Simulation summary

compound  symmetry  case  method  widening of HSE06's gap by G0W0 [eV]
cubic magnesium dioxide (MgO₂)  Pa-3  -  derived from G0W0@HSE06  2.32
KLuZnSe3  Cmcm  -  derived from G0W0@HSE06  0.90
triclinic Cs₃V₂O₅F₄  P1  start: HSE06  derived from G0W0@HSE06  2.06
Cs2H17  Pmm2  -  derived from G0W0@HSE06  2.56
KOsO4Cl  F-43m  -  derived from G0W0@HSE06  1.92
NaYCdO3  C2/m  start: HSE06  derived from G0W0@HSE06  0.84
BiF5  I4/m  -  derived from G0W0@HSE06  2.29
tetragonal CsSrAs  P4/nmm  start: HSE06  derived from G0W0@HSE06  0.59
BaBiF6  P1  -  derived from G0W0@HSE06  2.09
NaBa2VO4(O2)  I4/mcm  -  derived from G0W0@HSE06  1.27
orthorhombic Ba₈(O₂)₉  Fmmm  start: HSE06  derived from G0W0@HSE06  0.72